DFT results

revTPSS gives SrPbSn2O6 (#125) a mean electron mass of 0.47 m_e.